Calculated properties

When the gas-phase reaction CoCp2 → CoCp + Cp is calculated with a collision-limit estimate on r2SCAN-D4//PBE0-D3(BJ) (remark: not checked against measurements; a ground state's spin is unsure), the log10 of the upper limit to the high-pressure-limit rate constant (s⁻¹) at 200 °C is -22.7, the log10 of the upper limit to the high-pressure-limit rate constant (s⁻¹) at 300 °C is -15.2 and the log10 of the upper limit to the high-pressure-limit rate constant (s⁻¹) at 400 °C is -10.0. We ran r2SCAN+rVV10 on polar orthorhombic HfO₂ (space group 29) with a cation-site Ti fraction of 6.25% ((111) film, equibiaxial strain +3%, one SQS realization, cell contents Hf₃₀Ti₂O₆₄) (remark: not checked against measurements; linear only in small fields) and found that its mean static dielectric constant at fixed strain is 29.6, its static dielectric constant normal to the film at fixed strain is 27.6, its ε11^S (static, a = long axis) is 21.4, its static relative permittivity εr along the b axis at constant strain is 31.6 and its ε33^S (static, polar axis c) is 35.7. When atomic fluorine adsorbed on Al-terminated RuAl(100) is calculated with RPBE//rev-vdW-DF2 (remark: the same calculation in rev-vdW-DF2 missed its lab check), the adsorbate binding energy (negative = attractive) is -5.56 eV and the reaction energy of formation from gaseous HF and gaseous H₂ is -1.88 eV. When a C substitutional on P in 3C-GaP is calculated with r2SCAN with HSE06 band edges + a hydrogenic model with r2SCAN's band mass (remark: this method missed its lab check), the E(0/-) - E_VBM is 0.06 eV and the E_CBM - E(0/-) is 2.20 eV. In the lab, GaP (zincblende, F-43m) shows a defect level above the valence band of 0.0543 eV (for C, acceptor, P site). When the reactant complex of the gas-phase reaction HfCl4 + HOSiH2OSiH2OH → Hf(OSiH2OSiH2OH)Cl3 + HCl (singlet; path: direct proton transfer from the second OH; second reactant: a molecular model of a pair of neighbouring silanols; surface modeled: silica) is calculated with PBE0-D3(BJ)//ωB97X-D3(BJ) (remark: not checked against measurements), the ΔH_298 with respect to the isolated reactants is -114.5 kJ mol⁻¹. When the reaction HI* → H* + I* on Si-terminated HfSi(210) (axes b < c < a) is calculated with RPBE//rev-vdW-DF2 (remark: not checked against measurements), the ΔE of reaction with adsorbates at infinite separation is -1.24 eV. When the Σ67 (337)[1-10] symmetric tilt grain boundary in rock-salt HfN is calculated with PBEsol (remark: not checked against measurements; may depend on the cell's size), the work of separation, W_sep is 2.81 J/m^2. We ran ωB97M-V//r2SCAN+rVV10 on the reaction SiMe3(NHSiMe3) → hmds* + H* (by N-H scission, opening one of the surface's Si-O bonds; SiMe3(NHSiMe3) = hexamethyldisilazane) on SiOCH, modeled as methylated amorphous SiO₂ with 2.8 Si-CH₃ and 1.4 OH per nm² (1.45 nm² supercell) (remark: r2SCAN+rVV10 missed its lab check on barriers; a higher saddle may lie on the way; one patch of a glass that a learned potential made; the saddle may be that of another motion; the slab may have a lower form) and found that its energy barrier with respect to the adsorbed state is 1.97 eV and its apparent activation energy relative to the separated reactants is 0.97 eV. We ran harmonic transition-state theory on RPBE//rev-vdW-DF2 on the reaction Co(tmeda)(C2H5)Cl* → Co(tmeda)(C2H4)Cl* + H* on Al/Co-terminated CoAl(110) (tmeda: tetramethylethylenediamine) (remark: a pose with a barely broken bond is lower; the program warned about an electronic state) and found that its log10 of the reverse rate constant in s⁻¹ at 300 °C, per site at unit coverages is 1.4. We ran r2SCAN-D4//ωB97X-D3(BJ) on the gas-phase dissociative ionization e⁻ + SiF3(OPh) → SiF2(OPh) + F⁺ + 2 e⁻ (remark: not checked against measurements) and found that its thermodynamic threshold (T = 0 K) is 24.37 eV. When the gas-phase ion-pair formation e⁻ + SnCl4(NCMe) → SnCl3(NCMe)⁺ + Cl⁻ + e⁻ (NCMe: acetonitrile) is calculated with r2SCAN-D4//ωB97X-D3(BJ) (remark: not checked against measurements), the thermodynamic threshold (T = 0 K) is 6.58 eV. We ran r2SCAN on Ar at a vacancy trap on the N sublattice of TiN (space group Fm3̄m) (Ar neighbors: 6 Ti + 12 N, incl. vacancy formation energy, μ(Ar) from Ar(g), μ(N) from elemental N) (remark: not checked against measurements) and found that its E_sol (no ZPE) is 11.22 eV and its ZPE-corrected solution energy is 11.27 eV.